r²SCAN+rVV10 gives amorphous 47.4ZnO-37SnO2-15.6Ga2O3 (mol%) (remark: a learned potential made the glass) a mass density ρm of 5.88 g/cm^3.
r²SCAN+rVV10 predicts that amorphous Si70Na30 oxide (remark: a learned potential made the glass) has a mass density ρm of 2.32 g/cm^3.
r²SCAN+rVV10 gives amorphous Si0.94Sr0.06O0.48N0.974 (remark: a learned potential made the glass) a mass density ρm of 2.92 g/cm^3.
hybrid DFT (HSE06) predicts that Fe_Si in amorphous Zr16.67Si16.67O66.67 (mean over sites) (remark: this method failed its lab check; a learned potential made the glass) has an acceptor level (0/-) above Ev of 1.44 eV, an acceptor level (0/-) below Ec of 4.12 eV, a double acceptor level (-/2-) above Ev of 3.73 eV and a double acceptor level (-/2-) below Ec of 1.84 eV.